Computed values

PBEsol+D3(BJ) predicts that a sheet of LiO4I in I41/a (1 layer) has an IP of 8.42 eV. HSE06@PBE predicts that the (100) surface of SiGeO4 in Cmmm (6.1 Å film) has an IP of 9.58 eV. WC gives the (11-20) surface of Sc2CS in P3m1 (5.7 Å film) an IP of 3.53 eV. HSE06@PBE predicts that the (11-20) surface of LaYO3 in P3m1 (7.6 Å film) has an IP of 5.34 eV.